r²SCAN+rVV10 with HSE06 band edges predicts that S on As's site in Al4Sb3As in P-43m (an ordered alloy, with the pure elements as reservoirs) (remark: not checked against measurements) has a formation energy for E_F in the middle of the band gap of -0.16 eV and a ground-state defect charge for E_F − E_V = E_g/2 of 1 e.
DFT (PBEsol) gives rutile-type TiO2 with 1 substitutional La on the Ti sublattice and 1 interstitial Li per 16-formula-unit cell (most stable ordering identified (P1), optimized at zero stress, undistorted rutile axes labeled so that a ≤ b) (remark: not checked against measurements; the rutile cell is partly reconstructed; the rutile cell can't hold a distortion that may lower it) a cell parameter a of 4.645 Å, a unit-cell dimension b of 4.695 Å, a lattice parameter c of 2.994 Å, a V per formula unit of 32.64 Å^3 and a largest cell-angle deviation Δθ_max from 90° of 1.1 °.
r²SCAN with semicore states gives a Ga atom (bonded to 4 O at 1.80 to 1.87 Å) in amorphous GaZnO_x (Ga/Zn = 5/1) (pristine structure from quench run 7) (remark: such values missed their lab check; a learned potential made the glass) a quadrupole interaction constant C_Q of the ⁷¹Ga nucleus of -8.6 MHz.
DFT (r2SCAN) predicts that diffusion of the Si vacancy along the coincidence interface of tetragonal MoSi2(110) with N-terminated wurtzite AlN(000-1) (4:9 lattice match, 0.1° rotation, strains of -2.8% and -3.1% in AlN) (remark: this method missed its lab check; an idealized interface) has a ΔE_seg (reference: same defect in bulk MoSi2, negative = segregation favored) of -1.00 eV.
r²SCAN+rVV10 predicts that the ligand transfer Cl* + Zn(CH3)2 → CH3* + ZnCl(CH3), which hands CH3 to a top Hf atom (originally bonded to 4 O and 3 Cl) on chlorinated monoclinic HfO2(-111), with 9.2 Cl per nm² (1.31 nm² cell) (remark: this method missed its lab check on barriers; a far lower form of the product probably exists; includes the strain of a crowded layer) has a backward barrier from the adsorbed product state of 0.04 eV.
rev-vdW-DF2 gives the band of the O-H stretch of weakly hydrogen-bonded OH bonded to Si (the lower in wavenumber of 2 such; one mode per cell) at the reacting site after the step O-SiMe3* + [AlMe2(OiPr)]2 → O-Al2Me3(OiPr)2* + SiMe4 (earlier: SiMe3(NMe2) binds at O-H and loses NMe2 as HNMe2) on α-cristobalite SiO2(101) with 4.9 single silanols per nm² (1.6 nm² cell) (remark: not checked against measurements; the product may have lower forms) a per-cell infrared absorption intensity for light polarized normal to the surface of 73 km/mol.
rev-vdW-DF2 predicts that CHCHCCHCH adsorbed on Al/Cu-terminated η2-CuAl(001) (axes b < c < a) has a shortest C–Al bond length between adsorbate and surface of 2.00 Å, a shortest C–Cu bond length between adsorbate and surface of 2.11 Å, a max. C-H bond length (adsorbate) of 1.11 Å and a maximum C-C bond length within the adsorbate of 1.44 Å.
r²SCAN+rVV10 gives a loss peak (mostly the N-H stretch of hydrogen-bonded NH bonded to two Si; the higher in wavenumber of 2 such) in the infrared difference spectrum (after less before, reacting groups only, field normal to the surface, 20 cm-1 line width) of the step N-H* + N-Hf(NH2)3* → (N)2Hf(NH2)2* + NH3 (earlier: HfCl4 binds at N-H and loses Cl as HCl, then NH3 replaces the grafted group's Cl with NH2, releasing HCl (three times)) on β-Si3N4(0001) surface terminated with 6.0 NH2 and 6.0 NH per nm² (supercell cross-section 1.5 nm²) (remark: not checked against measurements; the product may have lower forms) an I_IR lost per cell (one line of equal height) of 17 km/mol.
DFT (PBEsol) gives an adsorbed tin cluster of 6 atoms on single-layer WS2 (lowest-lying isomer found, unreacted with the support) (remark: the same calculation in r2SCAN+rVV10 missed its lab check) a cluster binding energy per atom vs. separated adatoms on the surface (positive = bound) of 1.93 eV, an energy required to detach a single atom from the cluster onto the bare surface as an isolated adatom of 2.72 eV, a dissociation energy into adsorbed 4-atom and 2-atom clusters of 3.23 eV and a dissociation energy into adsorbed 3-atom and 3-atom clusters of 3.58 eV.
r²SCAN+rVV10 predicts that one Cr adatom at the triangular-microfaceted B step of the Hf(0001) surface (remark: this method missed its lab check on metal adatoms; the slab's magnetism may be an artefact) has an E_ads at the step foot (vs. free atom, negative = bound) of -3.445 eV.
RPBE gives an isolated rhenium adatom at a B step on Re(0001) (remark: the same calculation in r2SCAN+rVV10 missed its lab check on barriers) a terrace hopping barrier, upper terrace of 0.500 eV, an edge-diffusion activation barrier at the lower step edge (hop mechanism) of 0.536 eV, a hopping barrier for interlayer transport down the step, measured from the upper-edge site of 1.234 eV, an ES barrier for descent by hopping, E_saddle(step) − E_saddle(terrace) of 0.771 eV, a step-down diffusion barrier via atomic exchange, relative to the upper-edge site of 0.765 eV and an Ehrlich–Schwoebel barrier for exchange (step-descent saddle energy minus terrace saddle energy) of 0.302 eV.
r²SCAN with semicore states gives an O atom (bonded to 1 In and 2 Zn at 1.86 to 2.04 Å) in non-crystalline In–Ga–Zn oxide with [In]:[Ga]:[Zn] = 2:1:3 (pristine structure from quench run 3) (remark: such values missed their lab check; a learned potential made the glass) an oxygen-17 quadrupolar coupling C_Q of 4.66 MHz.
r²SCAN + T-matrix and Boltzmann transport gives a vacancy on Sb's site in zinc-blende GaSb in F-43m (charge +1, no free-carrier scattering, 1e20 defects/cm³) (remark: this method missed its lab check on dopants that give free carriers; the defect's scattering is probably a little low; a lower structure may have been missed; this charge state may not be the stable one) a lattice thermal conductivity at 300 K with a boundary scattering length of 20 nm of 2.66 W/(m·K), a lattice thermal conductivity at 300 K with a boundary scattering length of 100 nm of 4.16 W/(m·K) and a lattice thermal conductivity at 300 K with a boundary scattering length of 1000 nm of 6.33 W/(m·K).
r²SCAN on HSE06 geometries gives Sb incorporated on the Sn sublattice adjacent to Ga incorporated on the Sn sublattice in rutile tin dioxide in P4_2/mnm, no. 136 (charge +1, spin 1/2, about Cs symmetry, nucleus: Ga with 6 O at 1.96 to 2.16 Å, part of the defect, 2.16 Å from the atom with the most spin) an e²qQ/h for ⁶⁹Ga of 19.3 MHz and an integrated spin magnetization in the atom's Voronoi volume of -0.008 electrons.
PBE0-D3(BJ)//ωB97X-D3(BJ) gives the reactant complex of the gas-phase silylation MoO2(acac)2 + SiH2Cl2 → MoO2(SiHCl2)(acac) + Hacac (singlet; Hacac: acetylacetone (enol), acac: acetylacetonate) (remark: not checked against measurements) a H − H(separated reactants) at 298 K of -27.7 kJ mol⁻¹.
DFT (r2SCAN) predicts that an O atom (bonded to 4 Zn; 3.19 Å from the defect) at interstitial H (charge +1; as a hydroxyl; nearest metals Zn at 2.4 Å, Ga at 2.5 Å, Zn at 2.6 Å, Zn at 2.6 Å and Zn at 2.8 Å) in amorphous Ga-Zn oxide (Ga:Zn = 1:5) (remark: not checked against measurements; a learned potential made the glass; includes a lasting rearrangement of the glass; without the cell's charged background, about 0.2 eV higher per unit of positive charge; with the core hole its sign may differ) has an initial-state O 1s core-level binding energy shift relative to the O average in the defect-free film of -0.01 eV and an initial-state chemical shift of the O 1s XPS binding energy from the same atom's defect-free value of 0.07 eV.
CCSD(T)//ωB97X-D3(BJ) predicts that the gas-phase dissociative electron attachment e⁻ + InF3(NCMe) → InF3⁻ + MeCN (NCMe: acetonitrile) (remark: not checked against measurements) has a thermodynamic threshold energy at 0 K of -1.31 eV.
transition-state theory with Eckart tunneling on ωB97M-V//ωB97X-D3(BJ) predicts that the gas-phase protolysis Rh(MeCp)(chd) + CH3OH → Rh(CH3O)(chd) + MeCpH (MeCpH: 1-methylcyclopentadiene, chd: 1,3-cyclohexadiene) (remark: this method missed its lab check on rates) has a log₁₀[k_∞(100 °C)/(cm³ molec⁻¹ s⁻¹)] of -33.5, a log₁₀[k_∞(200 °C)/(cm³ molec⁻¹ s⁻¹)] of -29.1, a log₁₀[k_∞(300 °C)/(cm³ molec⁻¹ s⁻¹)] of -26.4 and a log₁₀[k_∞(400 °C)/(cm³ molec⁻¹ s⁻¹)] of -24.5.
LAK on r²SCAN geometries gives an O atom (bonded to 3 In and 1 Ga at 1.90 to 2.26 Å) in amorphous InGaO_x (In/Ga = 2/1) (pristine structure from quench run 6) (remark: such values missed their lab check; a learned potential made the glass) an oxygen-17 quadrupolar coupling C_Q of 1.84 MHz.
rev-vdW-DF2 gives SiH2I2(ads) → SiHI2(ads) + H(ads) on Mo3Si(110) (Si termination, O precoverage 17.0 nm⁻²) (cell cross-section 1.35 nm^2) (remark: the layer has a lower arrangement that the search missed; the barrier may be too high, as the path starts above the reactants' lowest state; the saddle has no imaginary mode on a rigid slab; the surface itself rearranges; counts from the reactant's rearranged layer; the top may be too high, as its layer is in a higher form than the reactant's; the search may have missed a lower arrangement of the layer; may include a further rebuilding of the surface; the saddle is mainly another motion than the bond's breaking) a d_TS(Si-H), breaking bond of 1.71 Å, a q_Bader(ads) at the TS of 0.03 e and a zero-point energy correction to the forward activation energy of -0.06 eV.
RPBE-D3(0) on r²SCAN+rVV10 geometries gives one N atom on free-standing monolayer 1H-MoS2 with two S vacancies, one in each face and as close as they can be (where it lands) a M_tot (spin) of 1 μB.
r²SCAN ΔSCF on r²SCAN+rVV10 geometries gives a Cl atom (in Cl4Ta; bonded to Ta, and to Zr of the surface; accepting an H bond from O; Cl-Ta 2.63 Å, Cl-surface Zr 2.75 Å) of the adsorbed product of the step O-H* + TaCl5 → O-TaCl4* + HCl on hydroxylated monoclinic ZrO2(-111) surface (4.5 bridging OH/nm²) (at a coverage of 0.75/nm²) (remark: its lab check passed, but had no case like this; the product may have lower forms) a Cl 2p3/2 binding energy (referenced to the vacuum level of the adsorbate-free surface, calibrated to one measured line) of 203.10 eV.
PBEsol ΔSCF on r²SCAN+rVV10 geometries predicts that a surface Si atom (bonded to 3 Co and 2 Si, and to Cl of the adsorbate; level with the adsorbate-free surface's top heavy atom; one of 2 alike) beside intact adsorbed MoCl5 on clean CoSi2(111) with the surface stacking sequence Si/Co/Si (at a coverage of 0.91/nm²) (remark: its lab check passed, but had no case like this; at best metastable, as a reacted form is lower) has a BE(Si 2p3/2) relative to the Fermi edge with single-line experimental calibration of 99.36 eV and a Si 2p3/2 CLS relative to the substrate component of -0.21 eV.
r²SCAN+rVV10//rev-vdW-DF2 gives the formation of Rh(CH2CHCH)(CO)2* and H* from Rh(CH2CHCH2)(CO)2* on the Al/Rh-terminated RhAl(110) slab at an initial coverage of 15.8 Rh* per nm² (cell cross-section 1.01 nm^2) (remark: the same calculation in rev-vdW-DF2 missed its lab check on clean surfaces' barriers; it may split as it lands) a barrier height from the adsorbed reactant to the transition state of 0.19 eV.